Calculated properties

* hexagonal neodymium(III) phosphate: r²SCAN per-axis rms displacement of Nd atoms from equilibrium at 0 K 0.032 Å, per-axis rms displacement of P atoms from equilibrium at 0 K 0.041 Å, per-axis rms displacement of O atoms from equilibrium at 0 K 0.059 Å
* Sn₂PtFeNb₂ [I4̄2d]: r²SCAN per-axis rms displacement of Nb atoms from equilibrium at 0 K 0.033 Å, per-axis rms displacement of Fe atoms from equilibrium at 0 K 0.038 Å, per-axis rms displacement of Pt atoms from equilibrium at 0 K 0.028 Å, per-axis rms displacement of Sn atoms from equilibrium at 0 K 0.032 Å
* CuGdO₂ [R3̄m]: r²SCAN per-axis rms displacement of Gd atoms from equilibrium at 0 K 0.034 Å, per-axis rms displacement of Cu atoms from equilibrium at 0 K 0.050 Å, per-axis rms displacement of O atoms from equilibrium at 0 K 0.055 Å
* Al₂₀Cr₂Ca [Fd3̄m]: r²SCAN per-axis rms displacement of Ca atoms from equilibrium at 0 K 0.049 Å, per-axis rms displacement of Cr atoms from equilibrium at 0 K 0.040 Å, per-axis rms displacement of Al atoms from equilibrium at 0 K 0.055 Å